First-principles data

Calculations on HfNbCN [R3m] with GGA-PBE yield a heat of formation of -1.14 eV/atom.

With GGA-PBEsol, we obtain for an Al_Zn center in AuP₃Zn [C2/m] (with 16.7% aluminum) a density of electronic states g(E) within roughly 0.4 eV on either side of the Fermi level of 0.268 states/eV per atom.

With GGA-PBE, we obtain for the (11-20) surface of InGaO3 [R3c] (10.5 Å film) an electron affinity χ of 5.63 eV.

With GGA-PBE, we obtain for I substituting for Se in a sheet of SiSSe (1 in 12) a lattice parameter a of 3.421 Å, a thickness d from the bottommost to the topmost atom of 3.353 Å, an average nearest-neighbor distance at the 3-coordinate dopant site of 2.933 Å and a per-atom area change ΔA/A_0 of 0.929 %.

Calculations on CoIr(11-20) [R-3m] (slab thickness = 5.2 Å) with DFT-LDA yield a workfunction of 5.20 eV.

Calculations on a Pd_Au center in Au (1/27 substitution) with DFT-LDA (remark: doubtful: it includes the strain energy of another functional's geometry) yield an energy of substitution of -0.50 eV.

With GGA-PBE, we obtain for GeO₄Si(001) [P2₁] (slab thickness = 21.1 Å) (remark: doubtful: it includes the strain energy of another functional's geometry) a surface energy γ of 1.49 J m⁻².

Calculations on scheelite-type O₄RbTc(001) [I4₁/a] (slab thickness = 13.1 Å) with GGA-PBE yield a surface energy γ of 0.18 J m⁻².

With HSE, we obtain for a 2D form of Bi₂GeTe₄ (at an in-plane biaxial strain of +1%) a calculated largest gap near E_F of 1.273 eV and a calculated HOMO-LUMO energy gap ΔE_HL of 1.273 eV.

With r²SCAN, we obtain for a sheet of MgSiTe3 [R3m] (2 layers) a density of electronic states g(E) within roughly 0.2 eV on either side of the Fermi level of 0.417 states/eV per atom.

With r²SCAN, we obtain for a neutral V_Rh center in BaRh₂ [Fd-3m] (24-site supercell) an avg. 1NN radial relaxation around the defect (+ outward, − inward) of 0.130 Å and a largest displacement of a host atom of 0.183 Å.

Calculations on C₃HfTa₂ [Immm] with GGA-PBE yield a volume per atom of 11.6 Å3/atom.

With GGA-PBEsol, we obtain for AgCuNiSn(110) [F-43m] (slab thickness = 8.7 Å) a surface energy γ of 1.00 J m⁻².

Calculations on an I_Te center (site 2 of 2) in Ge₂SeTe [R3m] (1/8 substitution) with RPBE (remark: doubtful: it includes the strain energy of another functional's geometry) yield an energy of substitution of 0.77 eV.

Calculations on CdMnTe₂(100) [Pmn2₁] (slab thickness = 4.6 Å) with GGA-PBE (remark: not the ground state) yield an electron affinity χ of 3.97 eV.

Calculations on Si9C [Imm2] with DFT-LDA (remark: doubtful: it includes the strain energy of another functional's geometry) yield a heat of formation of 0.12 eV/atom.

With DFT-LDA, we obtain for NiPtSi₂ [P4mm] a density of electronic states g(E) within roughly 0.2 eV on either side of the Fermi level of 0.251 states/eV per atom and an avg. Fermi velocity v_F of 5.777 10⁵ m/s.

With GGA-PBE, we obtain for a neutral Fe vacancy (next to 4 Fe, 4 Pt and 4 Ta) in ScTaFe3Pt3 [P-4m2] (under -1% of biaxial strain in the (001) plane, 32-atom cell) an avg. 1NN radial relaxation around the defect (+ outward, − inward) of -0.005 Å and a largest displacement of a host atom of 0.031 Å.

With r²SCAN, we obtain for N₂SiZn(11-20) [P3m1] (slab thickness = 6.1 Å) an ionisation energy of 5.48 eV.

Calculations on LiLaAg2 [P4/mmm] with PW91 (remark: doubtful: the cell and its end members may not have kept one structure) yield an alloy formation enthalpy from the Pm-3m parent compounds LiAg and LaAg of 129.1 meV/atom.

With rSCAN, we obtain for a Sb_S center in GaInSSe [Cm] (1/9 substitution) (remark: doubtful: it includes the strain energy of another functional's geometry) an energy of substitution of 2.32 eV.

With rev-vdW-DF2, we obtain for AgCuAl2 [P4mm] a density of electronic states g(E) within roughly 0.4 eV on either side of the Fermi level of 0.365 states/eV per atom.

Calculations on FeCoB [Fmmm] with GGA-PBEsol yield a density of electronic states g(E) within roughly 0.4 eV on either side of the Fermi level of 0.879 states/eV per atom, a spin polarization near the Fermi level of -25.84 % and a largest atomic spin magnetic moment of 1.742 μ_B.

Calculations on AlH₃(11-20) [R-3c] (slab thickness = 11.2 Å) with HSE06@PBE yield an electron affinity χ of 4.51 eV.

With AM05, we obtain for an In_Sn center in zinc-blende GeSn (1/16 substitution) (remark: doubtful) a density of electronic states g(E) within roughly 0.4 eV on either side of the Fermi level of 0.123 states/eV per atom.

Calculations on C₄Nb₂TaTi [P4mm] with GGA-PBEsol yield a density of electronic states g(E) within roughly 0.2 eV on either side of the Fermi level of 0.339 states/eV per atom.

With GGA-PBEsol, we obtain for a neutral Cu interstitial in SnSi4C5 [Cm] (30-atom cell) a largest displacement of a host atom of 0.216 Å.

With MACE-MPA-0 (machine-learned potential), we obtain for a neutral Asᵢ center in AsIn₅P₂Sb₂ [P1] (30-atom cell, μ_i = μ_i(pure element)) a defect formation energy of 1.64 eV.

With GGA-PBEsol, we obtain for a 2D form of Cl₂F₄Zr₃ a frequency of the highest optical mode at Γ in the computed cell of 461.8 cm⁻¹.

Calculations on Se₃Zr [P2₁/m] with DFT-LDA yield a density of electronic states g(E) within roughly 0.4 eV on either side of the Fermi level of 0.149 states/eV per atom.

Calculations on a neutral V_Hf center in HfTe₂ [P-3m1] (27-atom simulation cell, Hf-rich chemical potentials) with PBE+D3(BJ) yield a defect formation energy of 4.14 eV.

Calculations on BCFe(10-10) [P6₃mc] (slab thickness = 7.1 Å) with GGA-PBE yield a density of electronic states g(E) within roughly 0.2 eV on either side of the Fermi level of 0.549 states/eV per atom, a spin polarization near the Fermi level of -43.21 % and a largest atomic spin magnetic moment of 2.624 μ_B.